DFT results

| Compound | Space group | Method | Result | observed |
|---|---|---|---|---|
| CdK2GeTe4 | I-4 | rev-vdW-DF2 | formation energy per atom -0.5 eV/atom | - |
| ZnCuNiSr | R3m | PBEsol | calculated band gap 0.0 eV | - |
| cubic perovskite NbBaO3 | - | r2SCAN | a 4.099 Å; calculated density 6.707 g/cm3; avg. NN distance rNN 2.219 Å; mean Nb–neighbor distance (6 nearest neighbors) 2.050 Å | a = 4.085 Å (perovskite, first of two samples, powder diffraction) |
| Sn2Al3PtCa3 | P-62m | HSE06 | calculated band gap 0.0 eV | - |